crystal; case; theory; remark; avg. ICOHP (In–P back bonds, intact), before modification, surface In binding 1 added Cl [eV]; mean ICOHP of the intact In–P back bonds after modification, for surface In bonded to 1 added Cl [eV]
Cl adsorbed on clean InP(110), coverage 5.4 nm⁻²; 1.47 nm² supercell; r2SCAN+rVV10; "a rebuilt layer, which a real surface needn't reach; from a provisional projection"; -4.67; -4.37